{"compound": "tetragonal AuGaSe2", "space_group": "P42/m", "system": "P substituting for Se (PSe), 1 in 16", "method": "r2SCAN", "total magnetic moment per cell [Bohr magnetons]": 1, "highest spin moment of any atom [Bohr magnetons]": 0.348}
{"compound": "tetragonal Rb3NiO2", "space_group": "P42/mnm", "system": "Rh substituting for Ni (RhNi), 1 in 4", "method": "HSE06", "remark": "doubtful: two programs disagree under PBEsol", "total magnetic moment per cell [Bohr magnetons]": 5, "highest spin moment of any atom [Bohr magnetons]": 1.232}
{"compound": "monoclinic ScBiS3", "space_group": "P21/m", "system": "Sb substituting for S (SbS) (next to 3 Bi), 1 in 24", "method": "LDA", "total magnetic moment per cell [Bohr magnetons]": 1, "highest spin moment of any atom [Bohr magnetons]": 0.683}
{"compound": "monoclinic ordered W0.5Mo0.5S2", "space_group": "Cm", "system": "Nb substituting for Mo (NbMo) (site 1 of 2), 1 in 6", "method": "PBEsol", "remark": "doubtful", "total magnetic moment per cell [Bohr magnetons]": 0.000, "highest spin moment of any atom [Bohr magnetons]": 0.000}
{"compound": "CaB2GeO6", "space_group": "R-3", "system": "Cr substituting for Ge, 1 in 4", "method": "optB86b-vdW", "total magnetic moment per cell [Bohr magnetons]": 2, "highest spin moment of any atom [Bohr magnetons]": 1.923}
{"compound": "Rb4CaBr6", "space_group": "R-3c", "system": "neutral Ca vacancy, 44-atom cell", "method": "LDA", "total magnetic moment per cell [Bohr magnetons]": 2, "highest spin moment of any atom [Bohr magnetons]": 0.234}
{"compound": "epsilon-molybdic anhydride", "system": "Bi substituting for Mo (BiMo), 12.5% Bi", "method": "r2SCAN", "total magnetic moment per cell [Bohr magnetons]": 1}
{"compound": "stannite-type Cu2HgSnSe4", "system": "Cl substituting for Se (ClSe), 1 in 16", "method": "r2SCAN+D3(BJ)", "total magnetic moment per cell [Bohr magnetons]": 0.933, "highest spin moment of any atom [Bohr magnetons]": 0.143}